Calculated properties

Crystal & Space group & System & Functional & Remark & Result \\
\hline
SnOS & P213 & uniaxial [110] strain of +3%, laterally clamped & rev-vdW-DF2 & doubtful: it includes the strain energy of another functional's geometry & energy relative to the unstrained cell 10.71 meV/atom \\
Cd4SeTe3 & P3m1 & +2% (0001) biaxial strain & r2SCAN & - & electron effective mass 0.10 m_e \\
Ti4CN3 & Pm-3m & [110] axis strained uniaxially by +0.5% & PBEsol & - & density of states within about 0.2 eV of the Fermi level 0.362 states/eV per atom; energy relative to the unstrained cell 0.333 meV/atom; uniaxial stress, positive in tension 2.356 GPa \\
V2O5 & Pmmn & +1% uniaxial strain along [100] & PET-OMAD-S (machine-learned potential) & doubtful: it relaxed to a cell whose proportions differ from the given one's by over 8% & energy relative to the unstrained cell 0.574 meV/atom; uniaxial stress, positive in tension 1.510 GPa \\
InBN2 & P3m1 & - & rev-vdW-DF2 & - & formation energy 0.45 eV/atom \\
Rb2ScAgBr6 & Fm-3m & +4.5% (111) biaxial strain & optB88-vdW & - & hole mass (harmonic mean over directions) 0.762 m_e \\
ThBiSe & P4/nmm & - & AM05 & - & calculated band gap 0.00 eV \\
Cd6S2Se3Te & P3m1 & - & PET-OMAD-S+D3(BJ) (machine-learned potential) & - & lowest optical phonon at the zone centre (negative if imaginary) 19.21 cm⁻¹ \\
SnGeTe2 & Pmn21 & (010) biaxial strain, ε_∥ = -2.25%, ε_⊥ = 0 & PBE & - & calculated band gap 0.00 eV \\
Ga2AlSb3 & Cm & - & PBEsol & - & formation energy -0.11 eV/atom \\
Ge4SSe3 & Pm & +2% biaxial strain in the (001) plane, other dimensions held & GLLB-SC & doubtful & electron effective mass 0.28 m_e \\
Na2YTe2F & Cmmm & - & PW91 & - & volume 28.8 Å³/atom \\